DFT results

## WSc$_6$O$_{12}$ (space group R$\bar{3}$)
r²SCAN results
lowest zone-center optical phonon frequency (negative if imaginary): 135.2 cm^-1

## Ca$_3$BPO$_3$ (space group P6$_3$/mmc)
PET-MAD-S 1.6 (machine-learned potential) results
lowest zone-center optical phonon frequency (negative if imaginary): 87.82 cm^-1
κ$_l$,avg (300 K): 3.212 W/mK
basal-plane (⊥ c) lattice thermal conductivity at room temperature: 3.171 W/mK
κ$_L$,c(300 K): 3.296 W/mK
orientation-averaged phonon thermal conductivity at room temperature for isotopically pure material: 3.247 W/mK

## L21 AlCu$_2$Ti, -1% (110) biaxial strain
HSE06 results
lowest zone-center optical phonon frequency (negative if imaginary): 144.9 cm^-1

## ZrTi$_4$N$_4$ (space group I4/m), -3% (001) biaxial strain
GGA-PBEsol results
lowest zone-center optical phonon frequency (negative if imaginary): 201.3 cm^-1